Task: estimate the PBEsol result for a random distribution of Ta on the Sc sublattice of scandium trialuminide (Al3Sc) (Pm-3m) (2.9 defects per 100 lattice sites, i.e. 12% of the Sc sublattice).
Answer: minimum Ta–Ta nearest-neighbor distance 4.09 Å, smallest separation between any tantalum atom and its nearest scandium neighbour 3.99 Å, smallest separation between any tantalum atom and its nearest aluminum neighbour 2.80 Å, minimum Sc–Sc nearest-neighbor distance 4.01 Å, smallest separation between any scandium atom and its nearest aluminum neighbour 2.85 Å and minimum Al–Al nearest-neighbor distance 2.78 Å